V3Co (Pm-3n), Au substituting for Co, 1 in 8 by DFT (r2SCAN) → density of states N(E) averaged over approximately E_F ± 0.4 eV 1.075 states/eV per atom
VPt3S8 (P-3m1), Nb_Pt (site 1 of 2), 1 of 9 replaced by vdW-DF-cx → density of states N(E) averaged over approximately E_F ± 0.4 eV 0.445 states/eV per atom, max. atomic spin moment m_s 1.174 Bohr magnetons
ZrRh3Ge2 (P63/mmc), Ga substituting for Ge, 1 in 12 by DFT (r2SCAN) → density of states N(E) averaged over approximately E_F ± 0.4 eV 0.322 states/eV per atom
ZrCu4Zn (F-43m), Va_Zr⁰, 24-site supercell by DFT (PBEsol) → density of states N(E) averaged over approximately E_F ± 0.4 eV 0.489 states/eV per atom
MgZr2Ir3 (P4/mmm), Pt_Ir (next to 6 Ir, 4 Mg and 4 Zr), 1 of 12 replaced by DFT-LDA → density of states N(E) averaged over approximately E_F ± 0.4 eV 0.547 states/eV per atom
Sr5Si2As (Fmmm), Sn_As, 1 of 4 replaced by hybrid DFT (HSE06) → density of states N(E) averaged over approximately E_F ± 0.4 eV 0.245 states/eV per atom
Ca4Cd3AuZn8 (Cm) by AM05 → density of states N(E) averaged over approximately E_F ± 0.4 eV 0.513 states/eV per atom
Ti5NbRu6 (Immm) by hybrid DFT (HSE06) → density of states N(E) averaged over approximately E_F ± 0.4 eV 0.235 states/eV per atom
In2GeGa2Te5 (Cm) by MS1 → density of states N(E) averaged over approximately E_F ± 0.4 eV 0.345 states/eV per atom
PuIn3 (Pm-3m), Va_In⁰, 32-site supercell by DFT (PBEsol) → density of states N(E) averaged over approximately E_F ± 0.4 eV 1.668 states/eV per atom, total spin moment per cell 0.000 Bohr magnetons, max. atomic spin moment m_s 5.232 Bohr magnetons
Sr3GaO (Pm-3m) by PBEsol+D3(BJ) → density of states N(E) averaged over approximately E_F ± 0.4 eV 0.678 states/eV per atom
CuAuO2 (P6_3/mmc), S_O, 1 of 16 replaced by hybrid DFT (HSE06) → density of states N(E) averaged over approximately E_F ± 0.4 eV 0.177 states/eV per atom, max. atomic spin moment m_s 1.004 Bohr magnetons
V3Cr4 (R3m), Ta_V (site 1 of 3), 1 of 12 replaced by DFT (r2SCAN) → density of states N(E) averaged over approximately E_F ± 0.4 eV 0.818 states/eV per atom
Sr3Al11 (C2/m) by SOGGA → density of states N(E) averaged over approximately E_F ± 0.4 eV 0.382 states/eV per atom
BaInTeO6 (P312) by optPBE-vdW → density of states N(E) averaged over approximately E_F ± 0.4 eV 0.786 states/eV per atom
Cd2Si (Fm-3m) by DFT-LDA → density of states N(E) averaged over approximately E_F ± 0.4 eV 0.253 states/eV per atom